Task: estimate the EAM (force field) result for the (100) surface of Pt2Ni2Cu5Al (C2) (4.2 Å film).
Answer: E_surf 1.90 J m-2